Task: estimate the HSE06 on r2SCAN geometries result for a Zn atom (bonded to 4 O; 3.87 Å from the defect) at an O vacancy (charge 0; the missing O was bonded to 1 Ga and 2 Zn; nearest metals Ga at 1.4 Å, Zn at 1.8 Å, Zn at 1.9 Å, Ga at 2.9 Å and Ga at 3.0 Å) in a-InGaZnO₄ (cooling rate 3 K/ps) (remark: such values missed their lab check; a learned potential made the glass).
Answer: nuclear quadrupole coupling constant C_Q of ⁶⁷Zn 26.3 MHz